crystal; space group; case; functional; remark; result
ordered HgCl0.5I0.5; I4mm; uniaxial strain ∥ [110]: +3%; DFT (LDA); -; "total energy per atom referenced to zero strain 3.001 meV atom⁻¹; σ_uniaxial (tensile > 0) 1.036 GPa"
zinc-blende cadmium(II) oxide; -; under biaxial strain of -1% in the (110) plane; DFT-PBEsol; -; "total energy per atom referenced to zero strain 1.117 meV atom⁻¹; half-trace of the in-plane stress tensor (compression negative) -1.006 GPa"
ZrNb2MoN4; P-3m1; under biaxial strain of -2% in the (11-20) plane; DFT-PBEsol; doubtful; total energy per atom referenced to zero strain 16.55 meV atom⁻¹
arsenic(III) selenide (As2Se3); -; two-dimensional crystal, uniaxial strain εxx = +0.8%, x ∥ shortest lattice vector; DFT-PBEsol; -; "total energy per atom referenced to zero strain 0.106 meV atom⁻¹; 2D uniaxial stress σ (positive in tension) 0.082 N/m"